Relaxed structures from a DFT study of an O vacancy near the interface of orthorhombic HfO2(100) on amorphous SiO2

They can include metastable forms and reference structures, such as a clean host or a free molecule. Learned potentials proposed many of the starting structures, and made any amorphous part.

A periodic cell (Hf50O173Si37), relaxed in r2SCAN:
260
Lattice="11.2608 0 0 0.0512 11.2991 0 0 0 25.829" pbc="T T T"
O 11.158 10.227 0.026
O 6.679 1.088 0.144
O 2.865 6.014 0.172
O 4.936 7.637 0.22
O 9.251 1.906 0.288
O 0.337 6.769 0.312
O 7.236 8.844 0.261
O 4.842 4.138 0.415
O 2.445 10.916 0.379
Hf 2.395 1.848 0.933
Hf 9.065 4.118 0.937
Hf 1.08 4.961 0.949
Hf 3.544 9.288 1.066
Hf 11.245 8.58 1.178
Hf 6.796 10.689 1.24
Hf 4.614 5.868 1.29
Hf 10.415 0.618 1.426
Hf 5.868 2.794 1.351
Hf 8.195 7.381 1.392
O 8.747 10.706 1.737
O 4.214 1.595 1.769
O 10.855 3.685 1.83
O 6.555 6.18 1.862
O 1.849 8.421 1.875
O 0.944 1.095 2.44
O 7.666 3.322 2.409
O 2.011 3.4 2.423
O 5.309 10.052 2.378
O 9.887 7.905 2.543
O 8.859 5.588 2.562
O 4.148 7.881 2.638
O 6.456 1.015 2.717
O 3.212 5.571 2.664
O 10.991 10.195 2.664
O 0.716 6.109 2.938
O 5.285 3.997 3.027
O 7.476 8.627 2.987
O 3.012 10.672 3.02
O 9.76 1.618 3.11
Hf 4.585 0.513 3.59
Hf 0.258 2.844 3.6
Hf 7.031 5.101 3.633
Hf 2.413 7.303 3.603
Hf 9.234 9.664 3.7
Hf 5.63 8.56 3.95
Hf 7.912 1.812 4.006
Hf 3.413 4.062 4.012
Hf 10.263 6.282 4.006
Hf 1.256 10.842 3.967
O 3.474 1.963 4.447
O 10.29 4.22 4.507
O 5.792 6.497 4.467
O 1.236 8.748 4.49
O 8.058 11.055 4.515
O 0.5 1.291 5.008
O 7.262 3.562 5.043
O 9.521 8.081 5.038
O 5.039 10.32 5.002
O 2.726 5.812 5.112
O 1.661 3.542 5.206
O 8.426 5.811 5.192
O 3.916 8.056 5.235
O 10.665 10.344 5.243
O 6.144 1.3 5.298
O 4.642 4.251 5.718
O 0.158 6.509 5.724
O 6.908 8.79 5.679
O 2.444 11.045 5.714
O 9.113 2.022 5.753
Hf 0.065 8.604 6.249
Hf 2.287 1.799 6.26
Hf 9.062 4.077 6.274
Hf 4.545 6.329 6.261
Hf 6.817 10.858 6.26
Hf 10.316 0.634 6.593
Hf 5.829 2.873 6.644
Hf 1.351 5.118 6.647
Hf 8.078 7.404 6.577
Hf 3.631 9.645 6.595
O 6.388 6.205 7.099
O 1.903 8.52 7.123
O 4.105 1.731 7.167
O 10.889 3.954 7.153
O 8.632 10.784 7.15
O 0.825 1.134 7.575
O 9.857 7.933 7.623
O 5.387 10.205 7.626
O 7.604 3.429 7.697
O 3.141 5.642 7.681
O 8.741 5.667 7.813
O 4.257 7.946 7.838
O 10.992 10.174 7.799
O 6.498 1.155 7.936
O 1.981 3.377 7.904
O 0.759 6.236 8.343
O 7.491 8.525 8.328
O 9.734 1.733 8.418
O 5.231 3.935 8.416
O 3.062 10.774 8.366
Hf 4.721 0.646 8.927
Hf 0.179 2.877 8.924
Hf 6.913 5.203 8.887
Hf 2.493 7.407 8.862
Hf 9.182 9.707 8.855
Hf 1.214 10.784 9.129
Hf 10.16 6.405 9.163
Hf 7.894 1.922 9.322
Hf 3.405 4.034 9.328
Hf 5.672 8.673 9.274
O 1.198 8.729 9.647
O 5.66 6.574 9.672
O 10.26 4.331 9.801
O 8.216 11.213 9.928
O 3.508 1.954 9.961
O 0.626 1.22 10.084
O 2.708 5.825 10.241
O 9.55 8.146 10.215
O 5.141 10.439 10.214
O 10.655 10.349 10.334
O 7.263 3.706 10.382
O 8.365 5.959 10.374
O 3.857 8.179 10.527
O 6.145 1.456 10.584
O 1.583 3.539 10.59
O 4.618 4.295 11.035
O 11.244 6.546 11.006
O 6.956 8.914 10.953
O 9.1 2.201 11.135
O 2.242 10.807 11.112
Hf 4.434 6.391 11.425
Hf 0.111 8.644 11.419
Hf 2.167 1.552 11.48
Hf 9.002 4.266 11.467
Hf 6.702 10.926 11.629
Hf 9.95 0.417 11.655
Hf 1.225 5.268 11.833
Hf 8.198 7.538 11.826
Hf 5.888 3.044 12.07
O 6.35 6.339 12.141
O 1.792 8.21 12.303
Hf 3.311 9.473 12.322
O 10.812 3.987 12.481
O 0.29 1.484 12.588
O 8.435 11.035 12.552
O 2.994 5.815 12.816
O 3.464 1.002 12.925
O 9.863 8.164 12.869
O 10.962 10.298 12.914
O 8.757 5.786 12.964
O 5.161 10.344 13.041
O 6.079 1.259 13.089
O 1.91 3.291 13.212
O 7.455 3.779 13.186
O 4.594 7.719 13.166
Si 0.297 2.881 13.377
O 7.271 8.238 13.537
O 4.553 3.434 13.558
Si 6.078 7.198 13.562
Si 4.782 0.502 13.739
O 0.786 5.842 13.762
Si 10.299 9.271 13.999
Si 7.797 5.12 14.117
O 2.699 9.851 14.203
Si 3.171 3.524 14.342
Si 2.262 6.132 14.311
O 6.465 5.973 14.599
O 11.046 2.704 14.845
O 0.294 8.728 14.845
O 9.151 9.615 15.09
O 2.89 4.89 15.151
O 2.51 7.437 15.211
Si 1.861 8.931 15.221
O 4.744 0.642 15.366
O 2.865 2.354 15.421
O 8.679 4.923 15.455
O 0.406 0.306 15.983
Si 11.095 1.798 16.178
Si 4.092 1.808 16.317
O 9.431 7.337 16.367
O 5.104 3.083 16.5
O 9.546 1.625 16.592
Si 9.138 8.927 16.573
Si 9.386 5.751 16.669
O 1.755 9.534 16.755
O 10.811 5.046 16.996
Si 0.499 10.478 17.177
O 0.645 2.678 17.265
O 7.515 2.972 17.43
O 7.732 9.139 17.396
O 10.366 9.642 17.373
O 3.603 1.392 17.812
Si 6.04 3.504 17.751
Si 8.795 2.152 17.914
Si 11.139 3.859 18.067
O 6.083 5.088 18.113
O 8.62 5.543 18.06
O 0.567 0.041 18.556
O 9.818 3.137 18.705
O 8.376 0.87 18.783
Si 7.136 8.9 18.913
O 5.51 2.678 19.031
Si 7.32 5.769 18.952
O 7.268 7.336 19.243
Si 4.167 1.821 19.288
O 0.788 4.396 19.258
O 5.546 9.137 19.265
O 1.303 6.965 19.662
O 8.048 9.822 19.897
Si 11.258 10.934 20.022
Si 8.858 11.233 20.041
O 4.578 0.479 20.06
O 0.44 9.385 20.127
O 3.23 2.674 20.325
Si 1.236 5.489 20.324
O 7.472 5.029 20.371
O 3.067 8.796 20.374
Si 1.53 8.296 20.564
Si 4.678 8.811 20.622
O 2.709 5.155 20.876
O 0.695 0.494 21.183
O 5.108 4.247 21.188
O 8.241 0.733 21.336
O 5.158 7.432 21.336
Si 3.566 3.896 21.378
Si 6.613 4.545 21.645
O 0.238 5.532 21.608
Si 4.62 0.195 21.656
O 5 9.928 21.758
O 7.328 3.187 22.141
O 1.107 7.949 22.097
O 3.167 0.513 22.249
Si 7.325 1.587 22.34
O 5.787 1.069 22.358
Si 1.587 0.699 22.511
O 6.497 5.709 22.777
Si 0.477 6.615 22.798
Si 5.469 6.967 22.863
O 3.332 3.664 22.972
O 1.323 2.167 23.14
O 4.101 6.633 23.644
O 10.368 6.751 23.641
O 1.232 10.894 23.641
O 6.19 8.158 23.725
O 8.051 1.365 23.774
O 1.622 6.185 23.837
Si 2.479 2.854 24.092
Si 2.829 6.932 24.638
O 3.284 1.733 24.914
O 2.662 8.467 25.121
Si 7.88 1.921 25.249
Si 10.144 6.432 25.233
Si 5.869 8.659 25.211
Si 1.144 11.071 25.226
O 1.869 3.583 25.468
O 10.631 4.782 25.494
O 7.398 3.426 25.597
O 5.196 10.089 25.58
O 0.578 1.238 25.75
O 8.592 5.889 25.782
O 9.641 7.979 25.82

A periodic cell (Hf50O173Si37, charge +2), relaxed in HSE06:
260
Lattice="11.2608 0 0 0.0512 11.2991 0 0 0 25.829" pbc="T T T"
O 9.66 7.948 0.019
O 6.76 1.035 0.127
O 2.888 5.99 0.154
O 4.952 7.612 0.206
O 7.251 8.828 0.241
O 9.321 1.897 0.284
O 0.37 6.754 0.314
O 4.887 4.125 0.404
O 2.478 10.905 0.408
Hf 2.409 1.808 0.961
Hf 9.098 4.103 0.978
Hf 1.118 4.96 1.008
Hf 3.571 9.29 1.141
Hf 11.27 8.555 1.192
Hf 4.635 5.845 1.297
Hf 6.834 10.657 1.28
Hf 10.448 0.589 1.432
Hf 5.895 2.778 1.356
Hf 8.201 7.368 1.409
O 8.789 10.694 1.737
O 4.239 1.585 1.764
O 10.889 3.688 1.858
O 6.564 6.181 1.886
O 1.872 8.404 1.895
O 0.967 1.074 2.429
O 7.681 3.304 2.421
O 2.029 3.362 2.433
O 5.322 10.032 2.406
O 3.191 5.54 2.635
O 8.863 5.578 2.582
O 9.898 7.891 2.557
O 6.475 0.998 2.712
O 4.168 7.847 2.653
O 11.019 10.175 2.659
O 0.724 6.1 2.933
O 5.296 4.004 3.006
O 7.488 8.656 2.965
O 3.036 10.657 3.012
O 9.787 1.603 3.098
Hf 4.612 0.494 3.606
Hf 0.27 2.821 3.621
Hf 2.429 7.276 3.621
Hf 7.043 5.082 3.651
Hf 9.262 9.645 3.712
Hf 7.937 1.791 4.021
Hf 3.431 4.04 4.014
Hf 10.273 6.265 4.024
Hf 5.651 8.539 3.973
Hf 1.28 10.812 3.98
O 3.504 1.951 4.452
O 10.317 4.209 4.523
O 5.823 6.488 4.486
O 1.265 8.736 4.501
O 8.086 11.044 4.524
O 0.528 1.262 5.007
O 7.285 3.541 5.049
O 9.541 8.063 5.048
O 5.06 10.303 5.015
O 2.754 5.785 5.105
O 1.685 3.518 5.216
O 8.449 5.792 5.205
O 3.94 8.035 5.248
O 10.692 10.323 5.243
O 6.17 1.281 5.301
O 9.145 2.011 5.747
O 4.671 4.238 5.711
O 0.192 6.502 5.718
O 6.938 8.782 5.675
O 2.476 11.033 5.708
Hf 2.305 1.774 6.267
Hf 9.076 4.058 6.287
Hf 4.56 6.305 6.273
Hf 0.083 8.584 6.259
Hf 6.834 10.838 6.27
Hf 10.329 0.613 6.601
Hf 8.092 7.386 6.592
Hf 3.646 9.624 6.61
Hf 5.84 2.854 6.656
Hf 1.363 5.097 6.655
O 6.402 6.202 7.115
O 1.919 8.515 7.136
O 4.118 1.729 7.183
O 10.903 3.951 7.168
O 8.648 10.778 7.165
O 0.834 1.124 7.578
O 9.868 7.922 7.633
O 5.401 10.192 7.638
O 7.611 3.418 7.706
O 3.146 5.63 7.679
O 8.75 5.655 7.821
O 11.007 10.161 7.8
O 6.503 1.143 7.946
O 1.986 3.367 7.926
O 4.265 7.934 7.854
O 0.771 6.233 8.338
O 7.505 8.52 8.332
O 9.745 1.73 8.416
O 5.24 3.931 8.422
O 3.076 10.773 8.363
Hf 4.726 0.628 8.937
Hf 0.184 2.858 8.93
Hf 6.919 5.191 8.894
Hf 2.5 7.385 8.864
Hf 9.2 9.689 8.859
Hf 1.229 10.77 9.135
Hf 10.174 6.388 9.169
Hf 7.9 1.91 9.328
Hf 3.417 4.006 9.343
Hf 5.685 8.658 9.283
O 5.672 6.564 9.69
O 1.226 8.722 9.662
O 10.286 4.326 9.82
O 3.525 1.939 9.988
O 8.256 11.21 9.955
O 0.643 1.207 10.091
O 2.725 5.803 10.247
O 9.566 8.129 10.226
O 5.155 10.425 10.23
O 10.675 10.329 10.33
O 7.269 3.697 10.396
O 8.38 5.947 10.376
O 3.869 8.163 10.543
O 6.166 1.446 10.596
O 1.607 3.515 10.629
O 11.275 6.541 11.003
O 6.974 8.912 10.959
O 9.109 2.199 11.129
O 4.628 4.282 11.058
O 2.27 10.804 11.113
Hf 4.441 6.374 11.433
Hf 0.128 8.63 11.416
Hf 2.166 1.534 11.498
Hf 9.007 4.255 11.464
Hf 9.935 0.404 11.634
Hf 6.715 10.919 11.639
Hf 1.225 5.243 11.835
Hf 8.205 7.53 11.823
Hf 5.889 3.039 12.081
O 6.361 6.335 12.154
O 1.799 8.228 12.337
Hf 3.339 9.459 12.303
O 10.81 3.977 12.493
O 0.272 1.468 12.592
O 8.442 11.035 12.571
O 2.994 5.786 12.826
O 9.874 8.154 12.88
O 10.963 10.293 12.899
O 3.451 0.993 12.974
O 8.764 5.782 12.956
O 6.087 1.26 13.091
O 5.167 10.355 13.063
O 7.447 3.787 13.209
O 4.599 7.708 13.169
O 1.868 3.244 13.298
Si 0.254 2.854 13.389
O 7.28 8.231 13.546
O 4.518 3.379 13.594
Si 6.084 7.201 13.562
Si 4.793 0.516 13.744
O 0.783 5.824 13.764
Si 10.294 9.283 13.977
Si 7.795 5.143 14.103
O 2.739 9.842 14.211
Si 2.257 6.096 14.307
Si 3.143 3.484 14.386
O 6.462 5.978 14.608
O 10.892 2.663 14.829
O 0.281 8.791 14.88
O 9.153 9.637 15.085
O 2.866 4.864 15.174
O 2.489 7.407 15.208
Si 1.88 8.906 15.168
O 4.828 0.716 15.386
O 8.688 5.008 15.45
O 2.856 2.334 15.526
O 0.28 0.29 15.935
Si 10.911 1.754 16.145
Si 4.163 1.859 16.326
O 9.48 7.379 16.392
O 4.992 3.264 16.504
Si 9.121 8.947 16.549
O 9.369 1.514 16.594
Si 9.386 5.798 16.672
O 1.766 9.526 16.719
O 10.76 5.014 17.035
Si 0.467 10.414 17.034
O 7.463 3.257 17.107
O 0.435 2.586 17.288
O 7.675 9.126 17.336
O 10.325 9.681 17.402
Si 6.038 3.811 17.588
Si 8.535 2.26 17.74
O 3.927 1.365 17.903
O 6.103 5.362 18.044
Si 10.96 3.79 18.078
O 8.64 5.668 18.097
O 0.733 0.012 18.443
O 7.696 1.139 18.567
O 9.58 3.099 18.644
Si 6.924 8.913 18.766
O 5.684 3.017 18.968
Si 7.345 5.911 18.978
O 5.291 8.952 19.042
Si 4.531 1.978 19.27
O 0.561 4.238 19.341
O 7.316 7.477 19.342
O 1.291 6.788 19.697
O 7.434 10.135 19.729
Si 7.167 0.403 19.858
Si 0.726 10.812 19.909
O 0.48 9.284 20.022
O 5.411 0.732 20.098
O 3.558 2.518 20.428
O 7.449 5.112 20.37
Si 1.116 5.309 20.371
O 2.971 8.773 20.395
Si 4.598 8.743 20.514
Si 1.494 8.112 20.576
O 2.582 4.882 20.836
O 0.825 0.433 21.151
O 7.836 0.982 21.183
O 5.075 4.466 21.184
O 5.088 7.452 21.321
Si 3.632 3.858 21.439
O 5.072 9.964 21.493
Si 4.774 0.211 21.714
Si 6.583 4.709 21.668
O 0.184 5.45 21.677
O 3.228 0.426 21.968
O 0.964 7.905 22.068
O 7.158 3.323 22.255
Si 1.727 0.684 22.541
Si 7.219 1.748 22.476
O 5.73 1.072 22.651
O 6.523 5.871 22.782
Si 0.424 6.56 22.846
Si 5.428 7.065 22.878
O 3.449 3.623 23.02
O 1.445 2.168 23.052
O 4.075 6.666 23.624
O 1.386 10.88 23.632
O 8.138 1.446 23.746
O 10.331 6.704 23.678
O 6.093 8.306 23.689
O 1.637 6.212 23.817
Si 2.54 2.84 24.132
Si 2.827 6.951 24.666
O 3.284 1.647 24.877
O 2.667 8.479 25.14
Si 5.858 8.678 25.238
Si 1.203 11.034 25.24
Si 7.946 1.905 25.279
Si 10.158 6.401 25.283
O 1.916 3.55 25.48
O 10.664 4.768 25.535
O 7.437 3.394 25.619
O 5.196 10.095 25.644
O 0.613 1.199 25.718
O 8.614 5.859 25.819
O 11.214 10.178 25.819

A periodic cell (Hf50O173Si37, charge +2), relaxed in HSE06:
260
Lattice="11.2608 0 0 0.0512 11.2991 0 0 0 25.829" pbc="T T T"
O 9.656 7.954 0.02
O 6.802 1.012 0.086
O 2.877 5.992 0.187
O 4.943 7.603 0.18
O 7.232 8.82 0.19
O 9.336 1.92 0.325
O 0.357 6.753 0.328
O 4.888 4.126 0.416
O 2.482 10.915 0.438
Hf 2.415 1.816 0.978
Hf 9.098 4.109 1
Hf 1.106 4.957 1.019
Hf 11.275 8.561 1.194
Hf 3.57 9.309 1.172
Hf 4.641 5.852 1.299
Hf 6.846 10.65 1.268
Hf 10.46 0.588 1.439
Hf 5.904 2.778 1.36
Hf 8.192 7.38 1.403
O 8.802 10.682 1.725
O 4.25 1.583 1.77
O 10.89 3.694 1.878
O 6.565 6.186 1.893
O 1.871 8.405 1.912
O 0.977 1.074 2.443
O 7.691 3.304 2.435
O 2.034 3.369 2.442
O 5.334 10.037 2.41
O 8.864 5.586 2.587
O 9.899 7.891 2.554
O 6.494 0.995 2.694
O 3.224 5.541 2.66
O 4.178 7.85 2.652
O 11.029 10.173 2.664
O 0.737 6.096 2.942
O 7.488 8.669 2.946
O 5.312 3.984 3.018
O 3.05 10.648 3.021
O 9.798 1.594 3.11
Hf 4.634 0.495 3.608
Hf 0.28 2.817 3.634
Hf 2.44 7.271 3.629
Hf 7.05 5.079 3.659
Hf 9.272 9.642 3.712
Hf 7.948 1.787 4.024
Hf 3.443 4.034 4.023
Hf 10.28 6.264 4.026
Hf 5.658 8.538 3.975
Hf 1.289 10.807 3.989
O 3.51 1.94 4.454
O 10.325 4.206 4.529
O 5.832 6.486 4.49
O 1.275 8.731 4.51
O 8.092 11.038 4.52
O 0.537 1.257 5.018
O 9.55 8.058 5.046
O 5.069 10.298 5.018
O 7.295 3.537 5.059
O 2.761 5.779 5.117
O 1.696 3.51 5.221
O 8.459 5.787 5.208
O 3.949 8.029 5.245
O 10.7 10.318 5.244
O 6.175 1.275 5.291
O 4.683 4.231 5.716
O 0.197 6.494 5.724
O 6.951 8.775 5.671
O 2.482 11.024 5.715
O 9.153 2.002 5.752
Hf 2.316 1.766 6.273
Hf 9.088 4.051 6.292
Hf 4.571 6.299 6.277
Hf 0.094 8.576 6.263
Hf 6.845 10.832 6.269
Hf 10.339 0.605 6.606
Hf 8.101 7.378 6.593
Hf 3.655 9.616 6.612
Hf 5.853 2.846 6.658
Hf 1.373 5.089 6.66
O 6.415 6.189 7.116
O 1.93 8.503 7.139
O 4.132 1.718 7.184
O 10.915 3.938 7.173
O 8.66 10.766 7.163
O 0.847 1.113 7.586
O 9.88 7.911 7.633
O 5.414 10.18 7.638
O 7.625 3.407 7.712
O 3.16 5.618 7.683
O 8.764 5.644 7.823
O 4.278 7.921 7.847
O 11.017 10.152 7.801
O 6.517 1.132 7.939
O 1.999 3.356 7.928
O 0.783 6.22 8.344
O 7.517 8.508 8.33
O 9.758 1.717 8.419
O 5.256 3.917 8.423
O 3.088 10.759 8.364
Hf 4.74 0.615 8.937
Hf 0.199 2.843 8.934
Hf 6.937 5.177 8.897
Hf 2.513 7.373 8.866
Hf 9.212 9.676 8.86
Hf 1.24 10.757 9.138
Hf 10.186 6.376 9.173
Hf 7.914 1.897 9.33
Hf 3.433 3.99 9.343
Hf 5.697 8.645 9.278
O 5.688 6.55 9.685
O 1.232 8.707 9.659
O 10.307 4.312 9.83
O 8.261 11.195 9.948
O 3.535 1.922 9.985
O 0.649 1.192 10.099
O 2.737 5.784 10.245
O 9.58 8.117 10.225
O 5.161 10.409 10.231
O 10.686 10.314 10.334
O 7.29 3.684 10.402
O 8.397 5.932 10.377
O 3.883 8.143 10.524
O 6.178 1.433 10.588
O 1.62 3.497 10.631
O 11.279 6.524 11.014
O 6.987 8.897 10.952
O 9.121 2.182 11.133
O 4.652 4.263 11.054
O 2.28 10.79 11.104
Hf 4.458 6.354 11.424
Hf 0.143 8.614 11.424
Hf 2.181 1.519 11.501
Hf 9.029 4.24 11.47
Hf 9.96 0.39 11.641
Hf 6.739 10.904 11.629
Hf 1.237 5.222 11.831
Hf 8.22 7.52 11.821
Hf 5.915 3.024 12.084
O 6.38 6.321 12.148
O 1.828 8.197 12.307
Hf 3.365 9.443 12.274
O 10.824 3.947 12.517
O 0.288 1.448 12.602
O 8.463 11.011 12.565
O 3.02 5.74 12.814
O 9.871 8.163 12.884
O 10.992 10.282 12.905
O 3.477 0.966 12.964
O 8.784 5.775 12.951
O 5.194 10.328 13.047
O 6.113 1.238 13.082
O 4.612 7.691 13.146
O 7.471 3.78 13.225
O 1.899 3.206 13.294
Si 0.283 2.828 13.41
O 7.291 8.219 13.547
O 4.544 3.348 13.588
Si 6.095 7.189 13.552
Si 4.82 0.486 13.731
O 0.812 5.785 13.763
Si 10.321 9.276 13.989
Si 7.814 5.149 14.105
O 2.757 9.813 14.168
Si 2.292 6.046 14.294
Si 3.172 3.441 14.385
O 6.465 5.967 14.6
O 0.319 8.723 14.832
O 10.979 2.627 14.872
Si 1.912 8.85 15.113
O 9.224 9.684 15.127
O 2.891 4.819 15.172
O 2.55 7.365 15.163
O 4.861 0.668 15.373
O 2.895 2.291 15.528
O 8.709 5.073 15.457
O 0.431 0.304 16.064
Si 11.008 1.746 16.21
Si 4.213 1.819 16.313
O 5.05 3.223 16.447
O 9.533 7.448 16.417
O 9.455 1.511 16.633
Si 9.216 9.023 16.61
Si 9.405 5.866 16.677
O 1.849 9.42 16.664
O 10.763 5.058 17.049
O 7.515 3.269 17.081
Si 0.652 10.384 17.114
O 0.487 2.627 17.346
O 7.763 9.219 17.417
O 10.456 9.719 17.439
Si 6.075 3.816 17.525
Si 8.586 2.281 17.736
O 4.009 1.347 17.901
O 6.106 5.382 17.932
Si 10.979 3.838 18.091
O 8.633 5.787 18.094
O 1.252 11.095 18.497
O 7.725 1.165 18.551
O 9.595 3.157 18.648
Si 6.893 9.019 18.787
O 5.696 3.079 18.93
Si 7.289 5.973 18.908
O 5.221 9.146 19.039
Si 4.572 2.018 19.259
O 0.581 4.322 19.338
O 7.122 7.527 19.31
O 1.408 6.84 19.748
O 7.407 10.199 19.802
Si 7.238 0.487 19.886
Si 1.297 10.54 19.962
O 0.308 9.289 20.108
O 5.491 0.849 20.155
O 7.401 5.158 20.289
O 2.709 9.249 20.325
O 3.554 2.524 20.395
Si 1.162 5.342 20.392
Si 4.464 8.995 20.477
Si 1.332 8.156 20.63
O 2.607 4.886 20.864
O 1.183 0.307 21.117
O 7.947 1.136 21.157
O 5.088 4.4 21.198
O 4.687 7.64 21.297
Si 3.632 3.829 21.45
O 5.027 10.109 21.501
Si 6.577 4.793 21.619
O 0.194 5.502 21.668
Si 4.883 0.37 21.79
O 3.403 0.639 22.213
O 1.006 7.914 22.158
O 7.26 3.485 22.284
Si 7.366 1.9 22.471
Si 1.821 0.693 22.579
O 6.428 6.078 22.58
O 5.908 1.178 22.689
Si 5.264 7.186 22.797
Si 0.421 6.549 22.89
O 3.433 3.611 23.028
O 1.417 2.161 23.079
O 4.017 6.657 23.626
O 5.947 8.405 23.627
O 8.273 1.571 23.741
O 10.311 6.693 23.687
O 1.454 10.878 23.656
O 1.608 6.175 23.872
Si 2.516 2.842 24.147
Si 2.798 6.95 24.701
O 3.279 1.669 24.907
O 2.635 8.479 25.16
Si 5.818 8.695 25.214
Si 7.982 1.922 25.287
Si 10.145 6.401 25.299
Si 1.22 11.037 25.252
O 1.899 3.56 25.492
O 10.653 4.769 25.547
O 7.437 3.396 25.644
O 0.62 1.199 25.732
O 5.171 10.105 25.666
O 8.604 5.862 25.825
O 11.224 10.181 25.818
